{"compound": "amorphous SiO₂ bearing 1.4 free OH groups per nm²", "system": "reaction Si(HCOO)3* + HCOOH(g) → Si(HCOO)4* + H* (on O) at a top Si atom (originally bonded to 4 O), 1.45 nm² cell", "method": "ωB97M-V//r²SCAN+rVV10", "remark": "not checked against measurements; a state is an ion pair, not a neutral adsorbed molecule; a state may be metastable; another Si also takes a fifth neighbour, which the equation doesn't show; one patch of a glass that a learned potential made; the site is in a strained three-membered ring; the surface is metastable, as it has a lower form", "reaction energy of the ligand's uptake [eV]": -0.78}
{"compound": "fluorine-terminated m-HfO₂(1̄11) with a F surface density of 18.3 nm⁻²", "system": "reaction Hf* + CO(g) → Hf(CO)* at a top Hf atom (originally bonded to 6 F; already out on the surface, 6.3 Å from its lattice site), in a rebuilt form of the surface, 1.31 nm² cell", "method": "HSE06-D3(BJ)//r²SCAN+rVV10", "remark": "not checked against measurements; a state may be metastable; the surface has many rebuilt forms, and lower ones may exist; the surface is metastable, as it has a lower form", "reaction energy of the ligand's uptake [eV]": -0.49}